DFT results

Within r2SCAN, BaSn₂I₆ [No. 166] is found to have a me* of 0.39 mₑ.
Within HISS, Mg₃Hg₂SSe₄ [No. 160] is found to have a me* of 0.14 mₑ.
Within r2SCAN, MgAs₂ [No. 98] is found to have a me* of 0.16 mₑ.
RbIn₄I₅ [No. 87] was studied in mTASK, where its me* equals 0.46 mₑ.
RbKAuAs [No. 11] was studied in r2SCAN, where its me* equals 0.34 mₑ.
Within PBEsol, Na6OSe2 [P-3m1] is found to have a me* of 0.20 mₑ.
Lu2Zr2O7 [C2/m] was studied in PBEsol, where its me* equals 0.49 mₑ.
KCa₂InBr₆ [No. 146] was studied in PBEsol, where its me* equals 0.72 mₑ.
Within HSE06, ordered Mg₀.₇₅Zn₀.₂₅Se [No. 38] is found to have a me* of 0.18 mₑ.
K2Ca2BiAs [P4mm] was studied in LDA, where its me* equals 0.21 mₑ.
Within r²SCAN+D3(BJ)-ATM, Sc₃Al₃PNO₆ [No. 8] is found to have a me* of 0.89 mₑ.
AlGa3O4 [C2] was studied in PBEsol, where its me* equals 0.32 mₑ.
Within MS-B86bl, RbMgSbCl₆ [No. 149] is found to have a me* of 1.78 mₑ.
Within PBEsol, CaZnO2 [Pnma] is found to have a me* of 0.34 mₑ.
Within PBEsol, Ac4AsPH4Br2 [C2/m] is found to have a me* of 0.34 mₑ.
Within LDA, Hf2ZrSnSe8 [P3m1] (remark: doubtful: the gap is so narrow that the bands may be inverted) is found to have a me* of 0.44 mₑ.
Within PBEsol+D3(BJ), Na₃H₂F [No. 164] is found to have a me* of 0.51 mₑ.
Within TPSS, ordered Sr₀.₇₅Ca₀.₂₅Cl₂ [No. 221] is found to have a me* of 0.56 mₑ.
CaZrTi₂O₇ [No. 5] was studied in PBEsol (remark: doubtful), where its me* equals 2.53 mₑ.
InGaAl3P5 [R3m] was studied in LDA, where its me* equals 0.35 mₑ.
Within r2SCAN, Na₂CuAsSe₄ [No. 121] (remark: doubtful) is found to have a me* of 0.40 mₑ.
Within HISS, RbSrRhF6 [P312] (remark: doubtful) is found to have a me* of 3.80 mₑ.
La2YLuO6 [P-6m2] was studied in MS0, where its me* equals 0.54 mₑ.
CaSnWO₆ [No. 149] was studied in r²SCAN+D3(BJ)-ATM, where its me* equals 0.78 mₑ.
Within PBEsol, LuNbS₃O [No. 5] is found to have a me* of 0.89 mₑ.
Hg2As3P [Pc] was studied in r2SCAN, where its me* equals 0.23 mₑ.
Within r2SCAN, ordered Mg₀.₂₅Zn₀.₇₅Se [No. 215] is found to have a me* of 0.15 mₑ.
Within PBEsol, RbKSe [No. 129] is found to have a me* of 0.27 mₑ.
Within mBJ, Cs2KCo3Se6 [C2/m] (remark: doubtful) is found to have a me* of 0.58 mₑ.
FrCs₃I₄ [No. 65] was studied in HSE06, where its me* equals 0.35 mₑ.
Within PBEsol, CsZnSbBr5Cl [P1] (remark: doubtful) is found to have a me* of 0.94 mₑ.
BaCaY₄O₈ [No. 216] was studied in LDA, where its me* equals 0.45 mₑ.